1. K₂AgCoF₆ in No. 225, -0.5% equibiaxial strain in (001): DFT (PBEsol) (remark: doubtful: the cells may differ in a second way, such as a distortion that only some of them made, so their differences needn't come from the stated change) density of states within about 0.2 eV of the Fermi energy 0.957 states/eV per atom, spin polarization around the Fermi energy -70.51 %, maximum site-projected spin moment 2.697 Bohr magnetons
2. WMoCo₂Al₄ in No. 25, (001)-plane biaxial strain: +1%, cell clamped out of plane: DFT (PBE) (remark: not the ground state) density of states within about 0.2 eV of the Fermi energy 0.816 states/eV per atom, spin polarization around the Fermi energy 4.48 %, maximum site-projected spin moment 1.110 Bohr magnetons, E_strain 3.101 meV/atom, half-trace of the in-plane stress tensor (compression negative) 3.563 GPa
3. CoCu₂ in No. 225: DFT (PBEsol) density of states within about 0.2 eV of the Fermi energy 1.751 states/eV per atom, average band velocity magnitude at E_F 1.536 10⁵ m/s, spin polarization around the Fermi energy -77.77 %, maximum site-projected spin moment 1.461 Bohr magnetons, direction-averaged ρλ 6.702 10⁻¹⁶ Ω m²
4. Mg₂Ni₃P in No. 166: DFT-LDA density of states within about 0.2 eV of the Fermi energy 0.521 states/eV per atom
5. In₃NSb₂ in No. 71: DFT-LDA density of states within about 0.2 eV of the Fermi energy 0.341 states/eV per atom
6. HfTi₃Si₄ in No. 6, -2% equibiaxial strain in (001): rSCAN density of states within about 0.2 eV of the Fermi energy 0.275 states/eV per atom
7. WSnS2Se2 in P3m1: DFT (PBE) density of states within about 0.2 eV of the Fermi energy 0.228 states/eV per atom
8. TaP in No. 187, in the MoP lattice: DFT-LDA density of states within about 0.2 eV of the Fermi energy 0.155 states/eV per atom, average band velocity magnitude at E_F 4.726 10⁵ m/s